First-principles data

crystal & theory & Hf-N bond length in the transition state (breaking bond) [Å] & imaginary frequency of the transition state (magnitude, rigid slab) [cm⁻¹] & q_Bader(ads) at the TS [e] & ΔE_ZPE‡ for the forward reaction [eV] \\
\hline
the reaction Hf(NH2)Cp2* → HfCp2* + NH2* on Hf/N-terminated HfN(100) & rev-vdW-DF2 & 3.25 & 218 & -0.64 & 0.08 \\